Computed values

formula  space group  case  theory  remark  formation energy with Fermi level in mid gap [eV]  most stable charge with Fermi level in mid gap [e]
ZrO2  Pca2_1, orthorhombic  Al interstitial, Δμi = 0 for all elements, relative to the elemental phases  r2SCAN with HSE06 band edges  a lower state may be missing; not checked against measurements  -0.72  3
HfZrO4  P-1  Gd on Hf's site, an ordered alloy, with the pure elements as reservoirs  r2SCAN with HSE06 band edges  the guest's 4f shell is frozen; not checked against measurements  1.44  -1